Calculated properties

formula	system	method	remark	result
a-InGaZnO₄ (6.9 OH/nm²)	reaction O-H* + O-TaCl4* → (O)2TaCl3* + HCl (later ligand exchange; following O-H* + TaCl5 → O-TaCl4* + HCl; the grafted Ta is bonded to one O and one OH of the surface), 1.16 nm² supercell	transition-state theory on HSE06-D3(BJ)//r2SCAN+rVV10	r2SCAN+rVV10 missed its lab check on barriers; a lower path may exist; one patch of a glass that a learned potential made; the products lie above the transition state	log10 of the rate constant of crossing the barrier in s⁻¹ (100 °C) 4.2; log10 of the rate constant of crossing the barrier in s⁻¹ (200 °C) 6.1; log10 of the rate constant of crossing the barrier in s⁻¹ (300 °C) 7.4; log10 of the rate constant of crossing the barrier in s⁻¹ (400 °C) 8.3
non-crystalline In₂O₃	reaction In-O + NH3 → In-NH2 + H-O of one molecule with one In-O bond, one site picked for a low TS, d(In–O) = 2.21 Å, CN(attacked In) = 5 O, CN(leaving O) = 4 In, ∠In–O–In = 86°, 94°, 146° to the bond	transition-state theory on r2SCAN+rVV10	not checked against measurements; a learned potential made the glass; other bonds change too; no tunnelling or back reaction	log10 of the prefactor in s⁻¹ (including the zero-point term, 25 °C) 13.7; log10 of the prefactor in s⁻¹ (including the zero-point term, 400 °C) 13.5; log10 of the prefactor in s⁻¹ (including the zero-point term, 900 °C) 13.5